Computed values

With r2SCAN+rVV10, we obtain for rhombohedral In₂Zn₃Te₆ (R3, rhombohedral) a mean electron effective mass of 0.17 electron masses. With r²SCAN, we obtain for rhombohedral AgSiP (R3m, rhombohedral) a mean electron effective mass of 0.19 electron masses. Calculations on Na3BS3 (C2/c) with r²SCAN yield a mean electron effective mass of 1.80 electron masses. With r2SCAN+U, we obtain for K3Zn2NiF9 (P-3m1) a mean electron effective mass of 6.90 electron masses. With r2SCAN+rVV10, we obtain for triclinic C₂H₁₅MgNO₁₁S (P1̄, triclinic) a mean electron effective mass of 9.10 electron masses. Calculations on rhombohedral PbMg₃C₄O₁₂ (R32, rhombohedral) with r²SCAN yield a mean electron effective mass of 3.30 electron masses. With r²SCAN, we obtain for tetragonal TaLaNaKO₅ (P4/nmm, tetragonal) a mean electron effective mass of 1.00 electron masses. With r²SCAN, we obtain for Na5LiCl6 (C2/m) a mean electron effective mass of 0.42 electron masses. Calculations on monoclinic Au₂HgTe₂ (C2/m, monoclinic) with r2SCAN+rVV10 yield a mean electron effective mass of 0.10 electron masses. With r²SCAN, we obtain for WTe3O12 (P-1) a mean electron effective mass of 0.78 electron masses. Calculations on monoclinic NbCoTlSe₃ (P2₁/m, monoclinic) with r²SCAN yield a mean electron effective mass of 0.83 electron masses. Calculations on rhombohedral AuLiF₂ (R3̄m, rhombohedral) with r²SCAN yield a mean electron effective mass of 1.20 electron masses.